DFT results

Calculations on the band of the bend of OH bonded to Si (one mode per cell) at the reacting site after the step O-SiMe3* + InMe3 → O-InMe2* + SiMe4 (earlier: SiMe3(NMe2) binds at O-H and loses NMe2 as HNMe2) on α-cristobalite SiO$_{2}$(101) with a single-silanol density of 4.9 nm⁻² (1.6 nm² surface cell) with rev-vdW-DF2 (remark: not checked against measurements; the product may have lower forms) yield an infrared intensity (per cell, field normal to the surface) of 38 km/mol.